Hf<sub>2</sub>Ti<sub>3</sub>CN<sub>4</sub> (110) surface (I4mm), slab thickness = 8.7 Å; rMS-RPBEl; mean density of states in a window of roughly ±0.2 eV centred on E<sub>F</sub> 0.339 states/eV per atom
Hg2Al3GaSe4Te4 (C2); PET-OMAD-S (machine-learned potential); shear modulus (VRH average) 18.52 GPa; Hill-averaged Young's modulus 46.65 GPa; ω<sub>max</sub>(Γ) of the simulation cell 362.4 cm⁻¹; mixing energy relative to HgGa<sub>2</sub>Se<sub>2</sub>Te<sub>2</sub> and HgAl<sub>2</sub>Se<sub>2</sub>Te<sub>2</sub> in the C2 structure -0.443 meV per atom; ν (Hill average) 0.259; polycrystalline longitudinal sound velocity 3.150 km/s